First-principles data

| crystal | symmetry | system | theory | remark | result |
|---|---|---|---|---|---|
| PdNb2Se6 | C2/m | - | rVV10 | - | density of states within about 0.4 eV of the Fermi level 0.250 states/eV per atom |
| rhombohedral SrAgBi(11-20) slab | No. 166 | thickness t = 10.0 Å | DFT-HSE06 | doubtful: it includes the strain energy of another functional's geometry | surface energy 0.54 J/m2 |
| In6GaSn2 | C2/m | neutral Sn vacancy, 27-atom cell | DFT-r2SCAN | - | density of states within about 0.4 eV of the Fermi level 0.461 states/eV per atom |
| orthorhombic Pd4BiAs3 | No. 44 | - | optB88-vdW | doubtful: it includes the strain energy of another functional's geometry | formation energy -0.18 eV/atom |
| cubic PtSbS | No. 198 | neutral S antisite on the Pt site, 24-atom supercell | DFT (LDA) | - | density of states within about 0.4 eV of the Fermi level 0.438 states/eV per atom |
| rhombohedral Li4BaAs2 | No. 166 | Si on the As site, 1 out of 14 | DFT (LDA) | - | theoretical widest gap near the Fermi level 0.356 eV; theoretical gap between filled and empty levels 0.000 eV |
| rhombohedral Y3Sc2In2N7 | No. 160 | neutral Y antisite on the Sc site (site 2 of 2), 42-atom supercell | r²SCAN0 | - | theoretical widest gap near the Fermi level 2.863 eV; theoretical gap between filled and empty levels 2.863 eV |
| tetragonal MgSc14Hf | No. 123 | neutral Sc vacancy defect (site 1 of 5), 32-atom host supercell, chemical potentials taken from the elemental phases | PET-MAD-S 1.6 (machine-learned potential) | - | formation energy 1.42 eV |
| orthorhombic ScRhAs(001) slab | No. 62 | thickness t = 11.2 Å | DFT-PBEsol | - | surface energy 1.86 J/m2 |
| tetragonal Ti5Ru(110) slab | No. 123 | thickness t = 8.5 Å | DFT-r2SCAN | - | surface energy 1.93 J/m2 |
| β-platinum dioxide(100) slab | No. 58 | thickness t = 13.4 Å | HISS | - | theoretical smallest direct gap 1.020 eV |
| BaIrNiZn | R3m | (11-20) surface, 4.3 Å film | DFT-PBEsol | - | density of states within about 0.2 eV of the Fermi level 0.730 states/eV per atom |